Simulation summary

We ran DFT-PBE on La2FeVO6 [P4/mmm] and found that its mass per unit volume is 6.717 g/cm^3, its average nearest-neighbor distance is 2.089 Å, its unit cell dimension a is 3.839 Å, its unit-cell parameter c is 8.063 Å and its average Fe-site bond length (6 nearest neighbors) is 1.968 Å.
When Au8O3S [P-42m] (+0.8% biaxial strain in the (001) plane) is calculated with HSE06@PBE, the theoretical energy band gap is 1.49 eV.
We ran DFT-PBEsol on SnGe [Imm2] (+1.2% uniaxial strain along [010]) and found that its atomic volume is 28.8 Å³/atom.
When LuSc2N3 [Immm] (+2.4% uniaxial strain along [001]) is calculated with DFT (r2SCAN) (remark: without LO-TO splitting), the maximum zone-center phonon frequency (no LO-TO splitting) is 547 cm-1.
We ran CHGNet 0.3.0 (machine-learned potential) on ScYAl2O6 [I-42m, tetragonal] (under an applied pressure of 5 GPa) and found that its atomic volume is 9.7 Å³/atom.
We ran HSE06@PBE on Ga2AlAs3 [Cm, monoclinic] (ordered Cm structure with 50% unlike-atom pairs) and found that its theoretical energy band gap is 1.56 eV.
When Bi2O2Se (bismuth oxyselenide) [I4/mmm, tetragonal] is calculated with DFT-PBEsol (remark: without LO-TO splitting), the maximum zone-center phonon frequency (no LO-TO splitting) is 433 cm-1.
When Cd2SnMgO4 [Pmm2, orthorhombic] is calculated with MACE-MPA-0 (machine-learned potential), the bulk elastic modulus is 52 GPa.
We ran DFT-PBE on TiAgAl2 [P4/mmm, tetragonal] (under an applied pressure of 4.5 GPa) and found that its min. optical phonon freq. at Γ (imag. as negative) is 154.2 cm-1.
When Pt2Si3 [P6_3/mmc, hexagonal] (-2.25% (0001) biaxial strain) is calculated with revPBE, the D(E) averaged from about 0.2 eV below to about 0.2 eV above E_F is 0.306 states/eV per atom, the strain energy per atom is 16.39 meV/atom and the mean biaxial stress (tension positive) is -7.231 GPa.
When HfZrGe2O8 [I-4] (+2.25% biaxial strain in the (100) plane, other dimensions held) is calculated with DFT-PBEsol, the average nearest-neighbor distance is 1.855 Å, the shortest O–X distance (X in the first shell) is 1.796 Å and the longest O bond length in the first coordination shell is 1.800 Å.
When Pb2SeTe [R-3m] is calculated with DFT (r2SCAN) (remark: doubtful: it includes the strain energy of another functional's geometry), the E_f is -0.58 eV/atom.
We ran DFT-PBE on MoReSn2S8 [P3m1] (-2% biaxial strain in the (0001) plane) and found that its D(E) averaged from about 0.4 eV below to about 0.4 eV above E_F is 0.267 states/eV per atom.
We ran AM05 on ordered Ga0.25Al0.75N [P-43m, cubic] and found that its directionally averaged hole effective mass (harmonic mean) is 0.634 m_e.
When TiWN2 [P3m1, trigonal] is calculated with rSCAN, the D(E) averaged from about 0.2 eV below to about 0.2 eV above E_F is 0.173 states/eV per atom and the Fermi velocity averaged over the Fermi surface is 2.816 10⁵ m/s.
We ran PBE+D3(BJ) on Ga6TeS2Se3 [P321, trigonal] (-2.4% (0001) biaxial strain) and found that its theoretical lowest direct bandgap is 1.616 eV.